First-principles data

DFT (PBEsol) run on Mn solute at the Σ9 (221)[1-10] STGB in bcc Mo, areal solute density 1.12 atoms/nm² (remark: the same calculation in r2SCAN missed its lab check) finished: most negative segregation energy among the sites, from the most stable site in bulk Mo (negative = attractive) = -1.42 eV